DFT results

Formula; Symmetry; Case; Functional; Remark; Result
SrCaIr2O6; Amm2; superlattice period 1 + 1; OFR2; doubtful: it includes the strain energy of another functional's geometry; formation energy -1.8 eV per atom
CrMoAs4; P-6m2; 1 + 1 superlattice; r2SCAN meta-GGA; -; "density 6.820 g/cm³; mean distance to the nearest neighbour 2.435 Å; lattice constant a 3.428 Å; lattice constant c 10.71 Å; mean distance from Cr to its 6 nearest neighbours 2.420 Å; mean distance from Mo to its 6 nearest neighbours 2.508 Å"
U2CuNiP4; P-4m2; superlattice period 1 + 1; PBEsol+SOC; -; magnetic moment 0.3 μB per atom
ordered SnS0.25Se0.75; Pm; -; r²SCAN+rVV10; -; formation energy -0.5 eV per atom
FeCoPt2; Pmm2; -; PET-OMat-S (machine-learned potential); -; "shear modulus (Hill average) 107.0 GPa; Young's modulus (Hill average) 229.7 GPa; highest zone-centre vibration of the computed cell 245.1 cm⁻¹; Poisson's ratio (Hill average) 0.073; longitudinal speed of sound in a polycrystal 3.847 km/s; transverse speed of sound in a polycrystal 2.610 km/s"
Ta2WAl; P4/mmm; -; PET-MAD-S 1.6 (machine-learned potential); -; volume 17 Å³ per atom
CuNi; P-6m2; 3 + 3 superlattice; DFT (PBEsol); -; magnetic moment 0.3 μB per atom
SrZnIn2Sn; I4mm; -; DFT (PBEsol); -; formation energy -0.3 eV per atom